First-principles data

Calculations on CuV2O6 (copper vanadium oxide) [P-1] (-2% uniaxial deformation along [001]) with PBEsol (remark: doubtful) yield a m_e* of 3.09 mₑ.
With HSE06, we obtain for AtHg [Fm-3m] (remark: doubtful: the cell is unstable against strain in DFT) an elastic stiffness coefficient c11 of -3.17 GPa, an elastic stiffness coefficient c12 of 40.09 GPa and an elastic stiffness coefficient c44 of 3.96 GPa.